Calculated properties

With MACE-MPA-0 (machine-learned potential), we obtain for MgCuAl₄O₈ (space group F4̄3m) (+2% [001] uniaxial strain, lateral dimensions fixed) a strain energy of 2.974 meV/atom and a σ_uniaxial (tensile > 0) of 4.799 GPa.
With optB88-vdW, we obtain for Cd₄SSeTe₂ (space group Pm) (-1.2% isotropic strain within the (001) plane) a strain energy of 1.651 meV/atom and a half-trace of the in-plane stress tensor (compression negative) of -0.679 GPa.
Calculations on ordered Si₀.₂₅Ge₀.₇₅O₂ (space group C2) (+2% [010] uniaxial strain, lateral dimensions fixed) with PET-OMAD-S (machine-learned potential) yield a strain energy of 0.652 meV/atom and a σ_uniaxial (tensile > 0) of 0.758 GPa.
With PET-OMat-S (machine-learned potential), we obtain for Ag₇In₅ (space group Imm2) (uniaxial strain ε = +0.8% along [100]) a strain energy of 0.134 meV/atom and a σ_uniaxial (tensile > 0) of 0.274 GPa.
Calculations on ordered Ge₀.₅Si₀.₅O₂ (space group I4̄) (-0.75% isotropic strain within the (110) plane) with PET-OMat-S (machine-learned potential) yield a strain energy of 0.411 meV/atom and a half-trace of the in-plane stress tensor (compression negative) of -0.565 GPa.
With r2SCAN, we obtain for ordered CdS₀.₇₅Te₀.₂₅ (space group P3m1) (-3.6% isotropic strain within the (0001) plane) a strain energy of 21.52 meV/atom and a half-trace of the in-plane stress tensor (compression negative) of -3.345 GPa.
Calculations on V₂TaNbO₈ (space group C2/m) (biaxially strained by +3% in the (100) plane, cell otherwise fixed) with PET-OMat-S (machine-learned potential) yield a strain energy of 28.81 meV/atom and a half-trace of the in-plane stress tensor (compression negative) of 12.53 GPa.
With optB88-vdW, we obtain for Sn₈S₃Se₃Te₂ (space group Pm) (uniaxial strain ε = -1.5% along [100]) a strain energy of 0.347 meV/atom and a σ_uniaxial (tensile > 0) of -0.246 GPa.